Simulation summary

We ran PET-MAD-S 1.6 (machine-learned potential) on AlBN2 [P-4m2, #115] (+3% biaxial strain parallel to (001)) and found that its energy relative to the unstrained structure is 21.64 meV per atom and its half-trace of the in-plane stress tensor (compression negative) is 13.70 GPa.